Computed values

Task: estimate the rev-vdW-DF2 result for CH₃NH₂(ads) → CH₃NH(ads) + H(ads) on Si-terminated Mo₅Si₃(110) (remark: this method missed its lab check).
Answer: activation energy (Ea) relative to the adsorbed reactant state 0.78 eV and apparent activation energy relative to the gas-phase reactant -0.31 eV

Task: estimate the r²SCAN+rVV10//rev-vdW-DF2 result for the reaction Ir(C2H4)2(acac)* → Ir(C2H4)(acac)* + C2H4* on Ir(111) precovered with 5.0 C2H5 per nm² (1.61 nm² cell, acac: acetylacetonate) (remark: the same calculation in rev-vdW-DF2 missed its lab check on clean surfaces' barriers; DFT didn't follow the whole path).
Answer: activation energy (Ea) relative to the adsorbed reactant state 1.78 eV

Task: estimate the rev-vdW-DF2 result for the reaction (CH3)2NNH2* → CH3N(CH2)NH2* + H* on Ru(0001) precovered with 5.9 Cl per nm² (1.02 nm² cell) (remark: this method missed its lab check on clean surfaces' barriers).
Answer: activation energy (Ea) relative to the adsorbed reactant state 0.47 eV and transition-state destabilisation relative to the clean surface, both energies referenced to the gas (positive = less stable) 0.31 eV

Task: estimate the rev-vdW-DF2 result for the reaction Al(dmap)I2* → Al(dmap)I* + I* on Al/Cu-terminated η2-CuAl(001) (axes b < c < a) (dmap: 1-dimethylamino-2-propoxide) (remark: this method missed its lab check).
Answer: activation energy (Ea) relative to the adsorbed reactant state 0.28 eV and apparent activation energy relative to the gas-phase reactant -2.14 eV

Q: What does optB88-vdW//rev-vdW-DF2 give for AlH₂I(ads) → AlH₂(ads) + I(ads) on Al-terminated NiAl(100) (remark: the same calculation in rev-vdW-DF2 missed its lab check)?
A: The activation energy (Ea) relative to the adsorbed reactant state is 0.06 eV and the apparent activation energy relative to the gas-phase reactant is -2.75 eV.

Q: What does optB88-vdW//rev-vdW-DF2 give for the reaction Rh(CH2CHCHCH2)(Cp)* → Rh(cyclo[CCHCHCHCH])(CH2CHCHCH2)* + H* on Rh(111) precovered with 10.2 O per nm² (surface cell area 1.57 nm²) (remark: the same calculation in rev-vdW-DF2 missed its lab check on clean surfaces' barriers; an adsorbate's ring lies on the surface, and has nearly left its metal; only an estimate, as no saddle converged)?
A: The activation energy (Ea) relative to the adsorbed reactant state is 0.81 eV.

Q: What does rev-vdW-DF2 give for SiHCl₃* dissociation into SiCl₃* and H* on Si-terminated NiSi₂(111) with 8.7 preadsorbed Cl atoms per nm² (surface cell area 1.15 nm²) (remark: this method missed its lab check on clean surfaces' barriers; the surface itself rearranges; the barrier may be too high, as the path starts above the reactants' lowest state; the layer rearranges into a higher form than its reference, and a lower one may exist)?
A: The activation energy (Ea) relative to the adsorbed reactant state is 2.63 eV.

Q: What does r²SCAN+rVV10//rev-vdW-DF2 give for the reaction Cu(dmap)2* → Cu(dmap)* + dmap* on Al-terminated θ-CuAl2(001) precovered with 2.7 C2H5 per nm² (1.83 nm² cell, dmap: 1-dimethylamino-2-propoxide) (remark: the same calculation in rev-vdW-DF2 missed its lab check on clean surfaces' barriers; the surface itself rearranges; an adsorbed state may be short-lived; the saddle has no imaginary mode on a rigid slab)?
A: The activation energy (Ea) relative to the adsorbed reactant state is 0.05 eV.

Task: estimate the r²SCAN+rVV10//rev-vdW-DF2 result for the reaction CH3CH(CH2)OH* → CH3C(CH2)OH* + H* on Pt(111) (remark: the same calculation in rev-vdW-DF2 missed its lab check).
Answer: activation energy (Ea) relative to the adsorbed reactant state 0.37 eV

Task: estimate the r²SCAN+rVV10//rev-vdW-DF2 result for the reaction cyclo[C(CH3)CH2CH2CHCH]* → MeCpH* + H* on Si-terminated ZrSi2(021) (axes c < a < b) (MeCpH: 1-methylcyclopentadiene) (remark: the same calculation in rev-vdW-DF2 missed its lab check).
Answer: activation energy (Ea) relative to the adsorbed reactant state 1.23 eV

Q: What does RPBE//rev-vdW-DF2 give for the elementary step SiH₂Cl₂* → SiH₂Cl* + Cl* on the Cl-precovered (8.9 per nm²) Si-terminated Mo₃Si(110) surface (surface cell area 1.35 nm²) (remark: it may split as it lands; the layer rearranges into a higher form than its reference, and a lower one may exist; DFT didn't follow the whole path; the reactant is unbound in this method, so this means little)?
A: The activation energy (Ea) relative to the adsorbed reactant state is 4.31 eV.

Q: What does rev-vdW-DF2 give for the Si₂H₆* → 2SiH₃* step on Si-terminated TaSi₂(10-12) + 11.8 Si/nm² (surface cell area 1.53 nm²) (remark: this method missed its lab check on clean surfaces' barriers)?
A: The activation energy (Ea) relative to the adsorbed reactant state is 0.96 eV, the ETS − E(separately adsorbed products) is 2.25 eV and the apparent activation energy relative to the gas-phase reactant is 0.49 eV.